TaN(001)/a-HfO2/TaN(001) MIM structure with 4.8 added oxygen atoms per nm², Ta atom (bonded to 1 H at 1.75 Å and 5 N at 2.13 to 2.34 Å; bonded to the added H; 4.5 Å into the electrode from the electrode's other outer plane) at interstitial H (3.2 Å into the electrode from the electrode's outer plane) in a stack; r²SCAN ΔSCF (remark: atoms' shifts narrowly missed their lab check; one small model of the interface; the stack has a lower, rebuilt form); Ta 4f core-level shift relative to the same atom in the defect-free structure: -0.24 eV